Simulation summary

At the LAK on r2SCAN geometries level, an O atom (neighbours Ga at 1.85 Å (which has 5 O), Ga at 1.87 Å (4 O), Ga at 1.95 Å (5 O); 2.57 Å from the defect) at an O vacancy holding one H (charge -1; as H on metal; the missing O was bonded to 3 Ga; nearest metals Ga at 1.7 Å, Ga at 1.7 Å, Ga at 2.0 Å, Ga at 3.3 Å and Ga at 3.3 Å) in amorphous Ga2O3 (remark: such values missed their lab check; a learned potential made the glass; metals trap two of the electrons) shows an oxygen-17 quadrupolar coupling C_Q of 4.47 MHz and an electric field gradient asymmetry parameter of 0.61.

At the LAK on r2SCAN geometries level, an O atom (neighbours Ga at 1.82 Å (which has 4 O), Zn at 1.91 Å (4 O), Zn at 1.94 Å (4 O); 2.64 Å from the defect) at interstitial H (charge -1; as H on metal; nearest metals Zn at 1.6 Å, Ga at 1.9 Å, Ga at 2.7 Å, Zn at 2.7 Å and Zn at 3.6 Å) in amorphous In-Ga-Zn oxide (In:Ga:Zn = 1:3:2) (remark: such values missed their lab check; a learned potential made the glass; usually not the lowest form at this charge) shows an oxygen-17 quadrupolar coupling C_Q of 4.77 MHz and an electric field gradient asymmetry parameter of 0.82.

According to LAK on r2SCAN geometries, an O atom (bonded to 2 In and 1 Ga; 3.49 Å from the defect) at an O vacancy (charge +2; the missing O was bonded to 1 In, 2 Ga and 1 Zn; nearest metals In at 2.3 Å, Ga at 2.3 Å, Ga at 2.4 Å, Zn at 2.9 Å and Ga at 3.0 Å) in a-InGaZnO (In:Ga:Zn = 3:2:1) (remark: such values missed their lab check; a learned potential made the glass) has an oxygen-17 quadrupolar coupling C_Q of 4.45 MHz.

According to HSE06 on r2SCAN geometries, an O atom (bonded to 1 In and 2 Ga at 1.83 to 2.14 Å) (the higher in coupling of 2 such) in amorphous In-Ga mixed oxide with a molar In-to-Ga ratio of 1:2 (defect-free, quenched sample 8) (remark: such values missed their lab check; a learned potential made the glass) has an oxygen-17 quadrupolar coupling C_Q of 6.08 MHz.

At the r2SCAN level, an O atom (bonded to 3 Ga; 3.85 Å from the defect) at an O vacancy with one H 2.1 Å away (charge -1; as H on metal; the missing O was bonded to 3 Ga; the metals nearest to the vacant site are Ga at 1.7 Å, In at 1.7 Å, Ga at 2.7 Å, Ga at 3.3 Å and Ga at 3.4 Å) in amorphous In-Ga oxide (In:Ga = 1:1) (remark: such values missed their lab check; a learned potential made the glass; metals trap two of the electrons, and in HSE06 such forms are almost never as stable as charge +1; includes a lasting rearrangement of the glass) shows an oxygen-17 quadrupolar coupling C_Q of 5.30 MHz and an electric field gradient asymmetry parameter of 0.49.

According to r2SCAN, an O atom (bonded to 2 In and 2 Zn at 2.00 to 2.26 Å) in amorphous In-Zn mixed oxide with a molar In-to-Zn ratio of 1:5 (defect-free, quenched sample 4) (remark: such values missed their lab check; a learned potential made the glass) has an oxygen-17 quadrupolar coupling C_Q of -2.70 MHz and an electric field gradient asymmetry parameter of 0.18.

At the LAK on r2SCAN geometries level, an O atom (bonded to 1 Ga and 3 Zn; 3.23 Å from the defect) at an O vacancy (charge +2; the missing O was bonded to 4 Zn; nearest metals Zn at 1.6 Å, Zn at 1.9 Å, Zn at 2.2 Å, Zn at 2.5 Å and Zn at 3.1 Å) in amorphous Ga-Zn mixed oxide with a molar Ga-to-Zn ratio of 1:5 (remark: such values missed their lab check; a learned potential made the glass; includes a lasting rearrangement of the glass) shows an oxygen-17 quadrupolar coupling C_Q of -1.62 MHz.

According to LAK on r2SCAN geometries, an O atom (neighbours Ga at 1.81 Å (which has 4 O), Ga at 1.87 Å (4 O), Ga at 1.95 Å (5 O); 3.78 Å from the defect) at an O vacancy holding one H (charge -1; as H on metal; the missing O was bonded to 2 Ga and 1 Zn; nearest metals Zn at 1.8 Å, Ga at 1.8 Å, Ga at 2.4 Å, Ga at 3.0 Å and Ga at 3.2 Å) in amorphous Ga-Zn mixed oxide with a molar Ga-to-Zn ratio of 2:1 (remark: such values missed their lab check; a learned potential made the glass; it may ionize in a larger cell; metals trap two of the electrons) has an oxygen-17 quadrupolar coupling C_Q of 4.35 MHz and an electric field gradient asymmetry parameter of 0.69.

According to r2SCAN, an O atom (bonded to 4 Zn at 1.98 to 2.02 Å) in amorphous In-Zn oxide (In:Zn = 1:2) (defect-free, quenched sample 5) (remark: such values missed their lab check; a learned potential made the glass) has an oxygen-17 quadrupolar coupling C_Q of -2.51 MHz and an electric field gradient asymmetry parameter of 0.29.

According to HSE06 on r2SCAN geometries, an O atom (bonded to 3 In and 1 Zn at 2.07 to 2.19 Å) in amorphous In-Zn mixed oxide with a molar In-to-Zn ratio of 2:1 (defect-free, quenched sample 6) (remark: such values missed their lab check; a learned potential made the glass) has an oxygen-17 quadrupolar coupling C_Q of 2.23 MHz.

At the LAK on r2SCAN geometries level, an O atom (bonded to 1 In, 1 Ga and 2 Zn; 2.57 Å from the defect) at an O vacancy with one H 2.7 Å away (charge -1; as H on metal; the missing O was bonded to 2 In and 2 Zn; the metals nearest to the vacant site are In at 1.7 Å, Zn at 1.9 Å, In at 2.0 Å, Zn at 2.7 Å and Ga at 3.6 Å) in amorphous In-Ga-Zn oxide (In:Ga:Zn = 5:1:6) (remark: such values missed their lab check; a learned potential made the glass; it may ionize in a larger cell; metals trap two of the electrons, and in HSE06 such forms are almost never as stable as charge +1) shows an oxygen-17 quadrupolar coupling C_Q of -3.63 MHz.

According to LAK on r2SCAN geometries, an O atom (bonded to 1 Ga and 3 Zn; 3.73 Å from the defect) at an O vacancy with one H 4.8 Å away (charge -1; as H on metal; the missing O was bonded to 1 In and 2 Zn; the metals nearest to the vacant site are In at 1.4 Å, Zn at 2.0 Å, Zn at 2.5 Å, Zn at 3.1 Å and Zn at 3.3 Å) in a-InGaZnO (In:Ga:Zn = 1:1:2) (remark: such values missed their lab check; a learned potential made the glass; metals trap two of the electrons, and in HSE06 such forms are almost never as stable as charge +1) has an oxygen-17 quadrupolar coupling C_Q of -2.12 MHz.

At the LAK on r2SCAN geometries level, an O atom (bonded to 2 Ga and 1 Zn; 3.74 Å from the defect) at interstitial H (charge -1; as H on metal; nearest metals Zn at 1.7 Å, Ga at 1.7 Å, Ga at 2.6 Å, Ga at 2.6 Å and Ga at 3.3 Å) in amorphous Ga-Zn mixed oxide with a molar Ga-to-Zn ratio of 5:1 (remark: such values missed their lab check; a learned potential made the glass; usually not the lowest form at this charge) shows an oxygen-17 quadrupolar coupling C_Q of 5.23 MHz.

According to r2SCAN, an O atom (bonded to 4 In at 2.07 to 2.24 Å) in amorphous In-Zn mixed oxide with a molar In-to-Zn ratio of 5:1 (defect-free, quenched sample 7) (remark: such values missed their lab check; a learned potential made the glass; the sign means little, as η is near 1) has an oxygen-17 quadrupolar coupling C_Q of -2.18 MHz and an electric field gradient asymmetry parameter of 0.97.

At the r2SCAN level, an O atom (bonded to 1 In, 1 Ga and 2 Zn at 1.86 to 2.25 Å) in a-InGaZnO (In:Ga:Zn = 1:1:4) (defect-free, quenched sample 5) (remark: such values missed their lab check; a learned potential made the glass; the sign means little, as η is near 1) shows an oxygen-17 quadrupolar coupling C_Q of 1.61 MHz and an electric field gradient asymmetry parameter of 0.95.

According to r2SCAN, an O atom (bonded to 1 Ga and 3 Zn; 3.92 Å from the defect) at an O vacancy (charge 0; the missing O was bonded to 1 Ga and 2 Zn; nearest metals Ga at 1.5 Å, Zn at 1.6 Å, Zn at 1.7 Å, Zn at 3.5 Å and Zn at 3.6 Å) in amorphous Ga-Zn oxide (Ga:Zn = 1:1) (remark: such values missed their lab check; a learned potential made the glass) has an oxygen-17 quadrupolar coupling C_Q of -2.50 MHz and an electric field gradient asymmetry parameter of 0.54.